Relaxed structures from a DFT study of the As vacancy at the Ga core of the perfect 60° dislocation in GaAs (F-43m)

They can include metastable forms and reference structures, such as a clean host or a free molecule. Learned potentials proposed many of the starting structures, and made any amorphous part.

The defect in the dipole's cell (As287Ga288, charge +1), relaxed in r2SCAN:
575
Lattice="18.9511 -19.7375 -0.8986 22.6495 19.7375 0.508 0 0 16.0337" pbc="T T T"
As 22.942 -3.706 -0.032
Ga 18.317 -2.882 -0.021
Ga 25.218 -2.842 -0.022
Ga 23.165 -6.165 0.137
As 16.088 -3.759 0.076
As 20.653 -16.858 0.218
Ga 23.031 -16.033 0.212
As 23.183 -13.569 0.24
As 25.574 -10.307 0.234
Ga 20.923 -9.454 0.223
As 20.865 -6.995 0.156
As 27.873 -6.989 0.214
Ga 16.264 -6.197 0.22
Ga 16.152 -16.01 0.281
As 16.283 -13.565 0.335
Ga 25.545 -12.796 0.255
Ga 18.586 -12.734 0.271
As 18.621 -10.282 0.268
Ga 27.92 -9.53 0.279
Ga 14.068 -9.48 0.39
As 14.009 -7.06 0.392
Ga 30.279 -6.645 0.353
Ga 11.645 -3.02 0.417
As 11.142 -0.645 0.384
As 11.784 -10.288 0.517
Ga 9.477 -6.37 0.626
Ga 33.639 -2.573 0.637
As 7.165 -7.047 0.732
As 9.474 -3.989 0.748
As 40.452 -0.427 0.681
Ga 36.017 0.523 0.721
As 33.602 -0.175 0.768
Ga 5.183 -2.856 0.883
As 36.486 2.925 0.854
Ga 32.128 3.974 1.024
Ga 34.443 7.046 0.969
As 5.718 -0.441 1.08
Ga 8.141 0.324 1.069
Ga 1.221 0.446 1.059
As 8.825 2.736 1.14
As 29.894 3.117 1.149
As 32.13 6.361 1.067
Ga 27.56 7.086 1.24
Ga 29.816 10.285 1.17
Ga 11.357 3.43 1.262
As 11.316 5.983 1.252
As 25.302 6.222 1.339
Ga 13.655 6.888 1.331
As 13.669 9.413 1.293
As 27.523 9.504 1.262
Ga 25.342 13.593 1.349
Ga 25.416 3.789 1.378
As 18.404 6.147 1.406
Ga 20.709 6.981 1.398
As 20.674 9.443 1.384
Ga 16.016 10.236 1.364
Ga 22.976 10.288 1.355
As 16.11 12.73 1.379
As 23.036 12.743 1.392
Ga 18.468 13.557 1.417
As 25.518 16.043 1.431
As 14.442 -0.55 1.533
As 16.249 2.827 1.453
As 23.197 2.868 1.476
Ga 18.548 3.681 1.478
As 18.679 16.021 1.493
Ga 21.048 16.874 1.483
As 28.241 -0.346 1.601
As 21.346 -0.434 1.719
Ga 16.669 0.379 1.653
Ga 23.601 0.428 1.698
As 19.491 -3.721 2.007
As 26.509 -3.677 1.956
Ga 21.754 -2.875 1.958
Ga 30.228 0.887 2.028
Ga 14.926 -2.934 2.064
Ga 19.549 -16.02 2.233
Ga 22.038 -12.741 2.246
As 22.082 -10.278 2.23
Ga 24.406 -9.466 2.234
As 17.415 -7.017 2.225
As 24.368 -6.993 2.158
Ga 19.69 -6.173 2.153
Ga 26.68 -6.134 2.218
As 17.213 -16.873 2.273
As 19.71 -13.564 2.269
As 29.116 -10.348 2.308
Ga 17.48 -9.462 2.279
Ga 15.179 -12.728 2.355
As 15.196 -10.296 2.38
As 31.524 -6.968 2.418
Ga 12.87 -6.266 2.414
As 12.747 -3.854 2.4
Ga 10.64 -9.519 2.545
Ga 33.919 -6.16 2.469
As 10.614 -7.123 2.602
Ga 36.591 -2.852 2.642
As 34.172 -3.675 2.676
As 37.012 -0.412 2.718
Ga 39.391 0.433 2.7
Ga 6.079 -6.206 2.761
Ga 8.465 -3.097 2.794
Ga 32.527 0.729 2.84
As 6.165 -3.776 2.862
Ga 35.453 3.794 2.887
As 33.159 3.082 2.998
As 35.535 6.214 2.954
Ga 28.374 -2.408 3.059
As 9.051 -0.731 3.095
As 2.287 -0.412 3.058
Ga 4.663 0.435 3.084
As 5.211 2.861 3.113
Ga 7.657 3.608 3.141
Ga 30.995 7.122 3.094
Ga 28.753 3.92 3.166
As 7.758 6.099 3.166
As 28.716 6.324 3.227
Ga 10.139 6.858 3.24
As 30.966 9.521 3.152
As 12.665 2.695 3.304
Ga 12.507 10.225 3.304
Ga 26.395 10.312 3.284
As 26.43 12.746 3.337
Ga 13.144 0.225 3.416
As 26.57 2.969 3.376
Ga 14.985 3.621 3.417
As 14.88 6.107 3.36
As 21.878 6.164 3.405
Ga 17.207 6.953 3.4
Ga 24.153 7.023 3.354
As 17.187 9.432 3.38
As 24.111 9.469 3.352
Ga 19.516 10.259 3.39
As 19.59 12.727 3.422
Ga 21.919 13.571 3.409
As 19.758 2.859 3.504
Ga 22.03 3.708 3.469
As 22.126 16.027 3.482
Ga 24.458 16.894 3.452
Ga 27.046 0.565 3.592
As 17.891 -0.448 3.703
As 24.839 -0.435 3.714
Ga 20.147 0.412 3.687
Ga 25.252 -2.905 3.943
As 22.953 -3.713 3.997
Ga 18.32 -2.881 3.992
Ga 23.162 -6.174 4.144
As 16.09 -3.758 4.087
As 20.657 -16.856 4.229
Ga 23.035 -16.026 4.222
As 23.192 -13.56 4.249
As 25.607 -10.279 4.241
Ga 20.92 -9.458 4.232
As 20.862 -6.999 4.166
As 27.973 -6.921 4.218
Ga 16.264 -6.197 4.229
As 30.495 -3.489 4.19
Ga 16.13 -16.03 4.289
As 16.276 -13.579 4.344
Ga 25.555 -12.771 4.264
Ga 18.58 -12.741 4.28
As 18.618 -10.288 4.278
Ga 27.952 -9.444 4.286
Ga 14.067 -9.48 4.399
As 14.009 -7.06 4.401
Ga 30.32 -5.995 4.367
Ga 11.643 -3.021 4.425
As 11.14 -0.646 4.392
As 11.783 -10.287 4.526
Ga 9.476 -6.37 4.634
Ga 32.93 -2.757 4.644
As 7.164 -7.048 4.74
As 40.455 -0.428 4.695
Ga 35.928 0.456 4.73
As 9.471 -3.989 4.755
As 33.523 -0.323 4.77
Ga 5.182 -2.856 4.893
As 36.466 2.874 4.863
Ga 32.125 3.975 5.03
Ga 34.44 7.047 4.979
As 5.718 -0.441 5.09
Ga 8.14 0.324 5.078
Ga 1.222 0.448 5.071
As 32.127 6.362 5.076
As 8.826 2.736 5.15
As 29.891 3.11 5.15
Ga 27.559 7.084 5.248
Ga 29.815 10.283 5.178
Ga 11.356 3.433 5.273
As 11.316 5.985 5.265
As 25.306 6.206 5.35
Ga 13.655 6.888 5.349
As 13.674 9.405 5.329
As 27.522 9.502 5.271
Ga 25.43 3.765 5.388
As 18.403 6.149 5.416
Ga 20.708 6.983 5.406
As 20.671 9.445 5.394
Ga 16.013 10.254 5.379
Ga 22.973 10.29 5.364
As 16.082 12.746 5.403
As 23.035 12.745 5.404
Ga 18.448 13.553 5.431
Ga 25.341 13.593 5.359
As 25.518 16.043 5.442
As 14.44 -0.549 5.54
As 16.247 2.829 5.462
As 23.204 2.861 5.481
Ga 18.546 3.683 5.484
As 18.696 16.015 5.538
Ga 21.054 16.872 5.508
As 28.279 -0.392 5.634
As 21.363 -0.435 5.723
Ga 16.666 0.381 5.66
Ga 23.627 0.419 5.675
As 19.497 -3.718 6.02
As 26.612 -3.653 5.991
Ga 21.763 -2.876 5.972
Ga 14.923 -2.933 6.071
Ga 29.005 -2.791 6.083
Ga 30.245 0.889 6.055
Ga 19.546 -16.019 6.24
As 22.092 -10.269 6.237
Ga 24.421 -9.452 6.231
As 17.415 -7.017 6.234
As 24.387 -6.976 6.159
Ga 19.689 -6.172 6.161
Ga 26.712 -6.125 6.184
As 17.208 -16.877 6.28
As 19.712 -13.562 6.276
Ga 22.042 -12.734 6.253
As 29.122 -10.326 6.307
Ga 17.48 -9.462 6.287
Ga 15.179 -12.729 6.362
As 15.196 -10.296 6.388
As 31.501 -6.923 6.37
Ga 12.869 -6.266 6.422
As 12.744 -3.855 6.408
Ga 33.872 -6.128 6.506
Ga 10.638 -9.52 6.553
As 10.613 -7.123 6.611
As 34.102 -3.649 6.61
Ga 36.508 -2.856 6.639
As 36.99 -0.423 6.719
Ga 39.372 0.43 6.704
Ga 6.079 -6.207 6.77
Ga 8.465 -3.097 6.802
Ga 32.551 0.725 6.803
As 6.165 -3.777 6.87
Ga 35.455 3.79 6.884
As 33.163 3.08 6.998
As 35.536 6.211 6.96
As 9.051 -0.731 7.104
As 2.289 -0.412 7.068
Ga 4.664 0.437 7.093
As 5.213 2.864 7.122
Ga 7.658 3.615 7.149
Ga 30.992 7.121 7.101
Ga 28.752 3.911 7.165
As 7.762 6.107 7.173
As 28.714 6.317 7.234
Ga 10.139 6.88 7.245
As 30.964 9.52 7.16
As 12.665 2.696 7.312
Ga 12.494 10.295 7.305
Ga 26.395 10.31 7.292
As 26.43 12.744 7.346
Ga 13.143 0.226 7.424
As 26.589 2.918 7.38
Ga 14.984 3.622 7.428
As 14.881 6.107 7.375
As 21.879 6.162 7.41
Ga 17.205 6.958 7.409
Ga 24.152 7.023 7.355
As 17.185 9.437 7.391
As 24.11 9.468 7.358
Ga 19.513 10.261 7.402
As 19.583 12.727 7.433
Ga 21.913 13.57 7.419
As 19.756 2.86 7.508
Ga 22.029 3.705 7.468
As 22.131 16.025 7.501
Ga 24.461 16.894 7.466
Ga 27.065 0.493 7.605
As 17.89 -0.447 7.705
As 24.833 -0.427 7.722
Ga 20.147 0.413 7.682
Ga 25.317 -2.867 7.945
As 23.007 -3.704 7.991
Ga 18.312 -2.881 7.995
Ga 23.171 -6.166 8.139
As 16.084 -3.759 8.093
As 20.655 -16.856 8.235
Ga 23.034 -16.025 8.229
As 25.607 -10.277 8.245
Ga 20.926 -9.453 8.237
As 20.869 -6.992 8.171
As 27.965 -6.922 8.213
Ga 16.262 -6.197 8.237
As 30.378 -3.453 8.222
Ga 16.127 -16.03 8.295
As 23.193 -13.559 8.256
Ga 25.556 -12.769 8.269
Ga 18.581 -12.739 8.287
As 18.623 -10.285 8.285
Ga 27.951 -9.443 8.286
Ga 30.31 -5.999 8.326
As 16.277 -13.578 8.351
Ga 14.067 -9.48 8.407
As 14.008 -7.06 8.409
Ga 11.642 -3.021 8.433
As 11.14 -0.646 8.4
As 11.783 -10.288 8.534
Ga 9.476 -6.371 8.642
Ga 32.9 -2.742 8.571
As 7.164 -7.049 8.749
As 40.448 -0.429 8.696
Ga 35.92 0.455 8.728
As 9.471 -3.989 8.763
As 33.509 -0.313 8.765
Ga 5.187 -2.856 8.902
As 36.463 2.874 8.866
Ga 32.132 3.976 9.029
Ga 34.442 7.046 8.984
As 5.721 -0.441 9.098
Ga 8.142 0.326 9.087
Ga 1.218 0.447 9.076
As 32.129 6.362 9.082
As 8.827 2.739 9.157
As 29.895 3.119 9.158
Ga 29.814 10.282 9.186
Ga 11.356 3.439 9.279
As 11.316 5.992 9.268
As 25.305 6.204 9.348
Ga 27.559 7.08 9.255
As 13.666 9.427 9.32
As 27.522 9.498 9.279
Ga 25.428 3.764 9.369
As 18.403 6.15 9.423
Ga 13.651 6.906 9.356
Ga 20.708 6.981 9.412
As 20.672 9.443 9.402
Ga 16.008 10.262 9.389
Ga 22.974 10.289 9.371
As 23.034 12.743 9.41
As 16.078 12.751 9.409
Ga 18.438 13.557 9.442
Ga 25.341 13.592 9.367
As 14.44 -0.549 9.547
As 16.247 2.827 9.469
As 23.2 2.867 9.483
Ga 18.546 3.683 9.49
As 18.665 16.019 9.526
As 25.524 16.041 9.451
Ga 21.031 16.872 9.513
As 21.346 -0.437 9.721
As 28.264 -0.352 9.705
Ga 16.667 0.38 9.665
Ga 23.599 0.427 9.672
Ga 21.759 -2.877 9.947
As 19.494 -3.72 10.014
As 26.579 -3.657 10.02
Ga 14.921 -2.934 10.079
Ga 28.918 -2.759 10.085
Ga 30.256 0.904 10.057
Ga 19.546 -16.018 10.246
As 22.091 -10.27 10.244
Ga 24.419 -9.457 10.235
As 17.416 -7.017 10.241
As 24.379 -6.979 10.163
Ga 19.691 -6.173 10.165
Ga 26.699 -6.135 10.168
As 17.208 -16.875 10.286
As 19.712 -13.562 10.284
Ga 22.042 -12.735 10.259
As 29.12 -10.329 10.309
Ga 17.481 -9.461 10.293
Ga 15.18 -12.727 10.368
As 15.197 -10.295 10.395
As 31.481 -6.893 10.364
Ga 12.869 -6.266 10.431
As 12.742 -3.855 10.416
Ga 33.86 -6.125 10.504
Ga 10.638 -9.52 10.56
As 10.613 -7.123 10.619
As 34.036 -3.639 10.582
Ga 36.481 -2.852 10.623
As 36.992 -0.424 10.716
Ga 39.376 0.43 10.706
Ga 6.08 -6.207 10.777
Ga 8.468 -3.097 10.811
Ga 32.561 0.74 10.796
As 6.169 -3.777 10.879
Ga 35.459 3.794 10.886
As 33.165 3.092 11.005
As 35.538 6.214 10.967
As 9.054 -0.731 11.112
As 2.289 -0.411 11.072
Ga 4.664 0.437 11.1
As 5.213 2.864 11.128
Ga 30.995 7.121 11.109
Ga 7.659 3.615 11.156
Ga 28.761 3.913 11.178
As 7.762 6.108 11.179
As 28.716 6.318 11.244
As 30.964 9.52 11.169
As 12.667 2.697 11.319
Ga 10.141 6.876 11.25
Ga 12.486 10.307 11.295
Ga 26.396 10.309 11.299
Ga 13.145 0.226 11.432
As 26.57 2.973 11.385
Ga 14.986 3.622 11.434
As 14.883 6.107 11.375
As 21.879 6.162 11.417
Ga 17.207 6.957 11.418
Ga 24.152 7.022 11.358
As 17.186 9.437 11.395
As 24.112 9.467 11.362
Ga 19.515 10.26 11.409
As 19.583 12.726 11.437
As 26.432 12.743 11.353
Ga 21.913 13.569 11.426
As 19.755 2.858 11.514
Ga 22.026 3.706 11.476
As 22.13 16.024 11.497
Ga 24.461 16.894 11.47
Ga 26.972 0.572 11.59
As 17.887 -0.449 11.712
As 24.783 -0.415 11.725
Ga 20.142 0.413 11.69
Ga 25.218 -2.856 11.92
As 22.944 -3.715 11.988
Ga 18.315 -2.882 11.998
Ga 23.166 -6.175 12.147
As 16.086 -3.759 12.098
As 20.656 -16.855 12.242
Ga 23.035 -16.027 12.236
Ga 20.923 -9.456 12.245
As 20.864 -6.997 12.18
As 27.942 -6.943 12.203
Ga 16.263 -6.197 12.244
As 30.335 -3.432 12.237
Ga 16.135 -16.025 12.303
As 23.191 -13.56 12.263
Ga 25.554 -12.776 12.277
Ga 18.582 -12.739 12.295
As 18.62 -10.286 12.293
As 25.6 -10.282 12.254
Ga 27.947 -9.469 12.291
Ga 30.255 -6.001 12.31
As 16.277 -13.575 12.358
Ga 14.067 -9.48 12.414
As 14.009 -7.059 12.417
Ga 11.644 -3.02 12.443
As 11.142 -0.645 12.409
As 11.784 -10.286 12.542
Ga 32.932 -2.677 12.568
Ga 9.477 -6.37 12.651
As 40.452 -0.428 12.7
Ga 35.961 0.468 12.731
As 7.165 -7.049 12.757
As 9.473 -3.989 12.773
As 33.539 -0.281 12.758
Ga 5.187 -2.856 12.908
As 36.468 2.886 12.873
Ga 32.133 3.979 13.04
Ga 34.443 7.048 12.991
As 5.72 -0.441 13.105
Ga 8.142 0.325 13.094
Ga 1.222 0.448 13.082
As 32.129 6.365 13.092
As 8.827 2.737 13.164
As 29.895 3.121 13.177
Ga 29.816 10.283 13.195
Ga 11.357 3.433 13.287
As 11.316 5.987 13.274
Ga 27.56 7.083 13.264
As 13.67 9.42 13.305
As 27.523 9.501 13.287
Ga 25.412 3.784 13.392
As 18.406 6.145 13.429
As 25.301 6.219 13.358
Ga 13.654 6.894 13.356
Ga 20.71 6.979 13.421
As 20.675 9.441 13.408
Ga 16.011 10.261 13.392
Ga 22.977 10.287 13.377
As 23.039 12.741 13.415
As 16.072 12.757 13.409
Ga 18.441 13.553 13.446
Ga 25.344 13.592 13.373
As 16.249 2.826 13.477
As 23.192 2.872 13.495
Ga 18.548 3.68 13.5
As 18.667 16.019 13.502
As 25.523 16.042 13.456
Ga 21.04 16.874 13.508
Ga 28.507 -2.58 13.573
As 14.442 -0.55 13.556
As 21.336 -0.433 13.734
As 28.169 -0.193 13.665
Ga 16.669 0.379 13.676
Ga 23.585 0.434 13.701
As 19.484 -3.722 14.024
As 26.425 -3.687 14.006
Ga 21.743 -2.872 13.971
Ga 30.272 0.892 14.041
Ga 14.926 -2.934 14.087
Ga 24.413 -9.465 14.245
As 17.414 -7.018 14.249
As 24.369 -6.985 14.181
Ga 19.689 -6.174 14.176
Ga 26.695 -6.17 14.158
As 17.214 -16.87 14.294
Ga 19.551 -16.018 14.254
As 19.712 -13.561 14.292
Ga 22.041 -12.738 14.268
As 22.085 -10.273 14.253
As 29.113 -10.343 14.32
Ga 17.479 -9.462 14.302
As 31.501 -6.913 14.327
Ga 15.18 -12.728 14.377
As 15.196 -10.296 14.404
Ga 12.87 -6.266 14.439
As 12.746 -3.854 14.425
Ga 33.896 -6.148 14.535
Ga 10.64 -9.519 14.57
As 10.614 -7.123 14.628
As 34.079 -3.646 14.558
Ga 36.555 -2.842 14.618
As 37.01 -0.408 14.73
Ga 39.395 0.436 14.715
Ga 6.08 -6.206 14.786
Ga 8.467 -3.097 14.82
Ga 32.583 0.727 14.79
As 6.167 -3.777 14.888
Ga 35.456 3.795 14.894
As 33.16 3.088 15.018
As 35.535 6.215 14.975
As 9.053 -0.731 15.12
As 2.287 -0.411 15.081
Ga 4.663 0.435 15.108
As 5.212 2.861 15.137
Ga 30.995 7.122 15.12
Ga 7.658 3.609 15.164
Ga 28.754 3.918 15.198
As 7.758 6.101 15.188
As 30.966 9.521 15.178
As 12.667 2.694 15.327
As 28.716 6.323 15.252
Ga 10.14 6.859 15.26
Ga 12.497 10.249 15.292
Ga 26.396 10.311 15.308
Ga 13.146 0.224 15.441
As 26.559 2.989 15.398
Ga 14.987 3.619 15.441
As 14.882 6.105 15.381
As 21.879 6.163 15.429
Ga 17.209 6.951 15.422
Ga 24.151 7.026 15.373
As 17.19 9.43 15.397
As 24.112 9.47 15.374
Ga 19.518 10.257 15.414
As 19.592 12.725 15.438
As 26.432 12.745 15.361
Ga 21.921 13.569 15.429
As 19.756 2.859 15.527
Ga 22.027 3.707 15.494
As 22.128 16.025 15.5
Ga 24.46 16.894 15.474
As 17.889 -0.449 15.726
As 24.782 -0.406 15.743
Ga 20.144 0.413 15.71
Ga 26.968 0.596 15.693
